DFT results

ordered Ge0.5Si0.5O2 (space group Cmmm, #65), N_{O} center (next to 2 Ge and 1 Si), 1 out of 16 by PBE => M_tot per cell 0.999 Bohr magnetons, maximum atom-resolved spin moment 0.536 Bohr magnetons
distrontium nitride(11-20) slab (space group R-3m, #166), 5.8 Å thick by PBE => density of states within about 0.2 eV of the Fermi energy 0.644 states/eV per atom
TiNbSi4 (space group F222) by PBEsol => formation energy from the elements -0.67 eV/atom
ordered ZnTe0.75S0.25 (space group P-43m, #215) by HSE06 => calculated bandgap energy 2.06 eV
MoReS2Te2 (space group Imm2), (110) surface, 10.2 Å film by PBE => average nearest-neighbor distance ⟨dNN⟩ 2.475 Å, height difference between the highest and lowest nuclei in the film 9.398 Å, minimum distance between any two atoms 2.291 Å
Hf3S4Se2 (space group C2/m, #12), sheet, 1 layer thick by PBE+D3(BJ) => formation energy from the elements -1.48 eV/atom
titanium diantimonide (space group I4/mcm, #140) by PBE (remark: doubtful: it includes the strain energy of another functional's geometry) => formation energy from the elements -0.38 eV/atom
ordered Si0.5Ge0.5 (space group P63mc, #186), Al_{Si} center (site 2 of 2), 1 out of 16 by PBEsol => calculated energy of the lowest unoccupied state relative to the highest occupied state 0.000 eV
ordered Cd0.5Zn0.5S0.5Se0.5 (space group P3m1, #156), neutral H_{i} center, 36-atom supercell, referenced to the pure elements by PBE (remark: doubtful: it includes the strain energy of another functional's geometry) => ΔEf 1.99 eV
SbAsI6 (space group R3, #146) by LDA => volume per atom 37.0 Å³/atom
antifluorite Rb2Se (space group Fm-3m), (110) surface, 23.0 Å film by PBE => ionisation energy 3.37 eV
LaAgO2 (space group R-3m, #166), neutral V_{O} center, supercell of 28 atoms by LDA => calculated widest DOS gap near the Fermi level EF 1.515 eV, calculated energy of the lowest unoccupied state relative to the highest occupied state 1.515 eV
ST12 germanium(001) slab, 8.8-Å-thick slab passivated with hydrogen by HSE06@PBE => calculated direct band gap 2.130 eV
In2GaAs2Sb (space group P3m1), neutral Sb-on-As antisite (site 2 of 4), 36-atom cell by PBEsol => average outward breathing displacement of the defect's nearest neighbours 0.133 Å, maximum host-atom displacement 0.136 Å
PtGa, (001) film, about 8 Å thick, with Al for the outermost Pt by PBE => calculated bandgap energy 0.00 eV
LaIn3(111) slab (space group Pm-3m, #221), 5.5 Å thick by PBE => surface energy 0.68 J/m2